First-principles data

With PBEsol+DMFT, we obtain for Nb6AlSn in Pm-3 a maximum dynamically screened moment of a d shell in the paramagnetic state of 0.194 Bohr magnetons, a largest unscreened (instantaneous) d-shell local moment of 1.745 Bohr magnetons and an effective mass enhancement of 1.132. With r2SCAN, we obtain for substitutional indium on the silver site in tetragonal YPtAg2 in I4/mmm, No. 139 (1 of 18 replaced) a substitution energy E_sub of 0.01 eV. With r2SCAN, we obtain for orthorhombic TiNbPd14 in Cmmm, No. 65 (remark: doubtful) a N(E) within ~0.4 eV of EF of 0.673 states/eV per atom. With r2SCAN+SOC, we obtain for Ag substituting for Al in Pt3Al in P4/mbm (1 in 8) a N(E) within ~0.4 eV of EF of 0.596 states/eV per atom. Calculations on Bi substituting for S in BeCd3S4 in P-43m (1 in 16) with HSE06 (remark: doubtful: it includes the strain energy of another functional's geometry) yield a substitution energy E_sub of 3.54 eV. With PBEsol, we obtain for S substituting for O (next to 4 Ba and 2 La) in Ba3LaO4 in P-1 (1 in 16) a N(E) within ~0.4 eV of EF of 0.239 states/eV per atom. With r2SCAN, we obtain for substitutional beryllium on the boron site in a sheet of UB2O6 (1 of 6 replaced) (remark: doubtful: the cell isn't fully relaxed) a valence band maximum below the vacuum level of 8.20 eV. With r2SCAN, we obtain for Cd substituting for Sr in tetragonal SrHfO3 in I4/mcm (1 in 8) (remark: doubtful: the cell's symmetry or starting geometry may have kept it from a lower structure) a calculated highest occupied to lowest unoccupied eigenvalue gap of 4.051 eV. Calculations on substitutional gallium on the mercury site in orthorhombic CdHgSTe in I2_12_12_1, No. 24 (1 of 8 replaced) with HSE06 (remark: doubtful: it includes the strain energy of another functional's geometry) yield a substitution energy E_sub of 0.08 eV. With HLE16, we obtain for trigonal Sr2CaO3 (10-10) in P-3m1, No. 164 (d_slab = 12.3 Å) a valence band maximum below the vacuum level of 3.67 eV. Calculations on monoclinic ordered Sc2S0.5Te2.5 (010) in C2/m, No. 12 (d_slab = 7.8 Å) with r2SCAN yield a ⟨dNN⟩ of 2.714 Å, a vertical distance between the film's topmost and bottommost nuclei of 7.897 Å and a smallest interatomic separation of 2.588 Å. With PBEsol, we obtain for a neutral Mn-on-Co antisite in TiMnCoSn in F-43m (32-atom cell, from the pure elements) a ΔEf of 0.47 eV. With PBEsol, we obtain for a (110) film of MgScZr2 (about 9 Å thick, with Zn for the outermost Mg) a N(E) within ~0.2 eV of EF of 1.368 states/eV per atom. With PBEsol, we obtain for the (110) surface of HfZr2Ag in P4/mmm (11.1 Å film) an E_surf of 1.84 J/m^2. Calculations on monoclinic Ba2IrCuS5O in Cm, No. 8 with PBEsol (remark: doubtful) yield a N(E) within ~0.4 eV of EF of 0.507 states/eV per atom. With PBEsol, we obtain for tetragonal HfRuPtSi2 (100) in I-4m2, No. 119 (d_slab = 5.9 Å) a workfunction of 4.75 eV.